| formula | space group | theory | remark | result |
|---|---|---|---|---|
| Cs2SnSe3 | Cmcm | r2SCAN | doubtful | hole mass (harmonic mean over directions) 0.611 m_e |
| Ba2AuAlO4 | P4/mmm | r2SCAN | doubtful | hole mass (harmonic mean over directions) 1.432 m_e |
| Sc2InF7 | Cmmm | r²SCAN+SOC | - | hole mass (harmonic mean over directions) 2.995 m_e |
| Cs2SrF4 | I4/mmm | r²SCAN+D4 | doubtful | hole mass (harmonic mean over directions) 4.556 m_e |
| YScIn2N4 | C2/m | r²SCAN+rVV10 | doubtful | hole mass (harmonic mean over directions) 0.432 m_e |
| tetragonal In2Te5 (diindium pentatelluride) | No. 87 | PBEsol | - | hole mass (harmonic mean over directions) 0.289 m_e; shear modulus (Hill average) 15.22 GPa; Young's modulus (Hill average) 36.30 GPa; elastic constant C11 42.29 GPa; elastic constant C12 3.61 GPa |
| KGeP | P3m1 | LDA | - | hole mass (harmonic mean over directions) 0.300 m_e; shear modulus (Hill average) 25.82 GPa; Young's modulus (Hill average) 64.40 GPa; elastic constant C11 94.12 GPa; elastic constant C12 22.74 GPa |
| hexagonal MgCuP | No. 186 | r2SCAN | - | hole mass (harmonic mean over directions) 0.282 m_e; energy relative to the F-43m structure -3.78 meV/atom |
| rhombohedral In2GaAl2N5 | No. 160 | r2SCAN | - | hole mass (harmonic mean over directions) 0.446 m_e |
| orthorhombic RbAgGaF5 | No. 47 | LDA | doubtful | hole mass (harmonic mean over directions) 6.498 m_e |
| rhombohedral LiAlS2 (lithium aluminum disulfide) | No. 166 | HSE06 | doubtful | hole mass (harmonic mean over directions) 0.728 m_e |
| Fr4Na4TeSe3 | I4mm | PBEsol | - | hole mass (harmonic mean over directions) 0.945 m_e; shear modulus (Hill average) 9.08 GPa; Young's modulus (Hill average) 23.40 GPa; highest zone-centre vibration of the computed cell 197.8 cm⁻¹; energy of mixing from FrNaTe and FrNaSe in the P4/nmm structure 7.914 meV/atom; Poisson's ratio (Hill average) 0.289 |